Computed values

Formula & Case & Functional & Result \\
\hline
gaseous S(OEt)2 & name: diethoxosulfur & ωB97X-D3(BJ) & net Hirshfeld charge on the S atom 0.12 e; q$_{Hirshfeld}$(OEt) -0.06 e \\
gaseous S(OH)(OtBu)⁺ & doublet, cation of: (tert-butoxo)(hydroxo)sulfur & ωB97X-D3(BJ) & net Hirshfeld charge on the S atom 0.53 e; total Hirshfeld charge on the hydroxido ligand 0.12 e; Hirshfeld charge on the tert-butoxide ligand 0.35 e; Hirshfeld spin population on the S atom 0.63; sum of Hirshfeld spin populations on O and H of the hydroxo ligand 0.16; Hirshfeld ρ$_{spin}$(OtBu) 0.21 \\